Crystal	Symmetry	Theory	Average DOS within approximately ±0.4 eV of the Fermi level [states/eV per atom]
Hf₃Zr₃PdSb₂	P31m, trigonal	DFT (r2SCAN)	0.612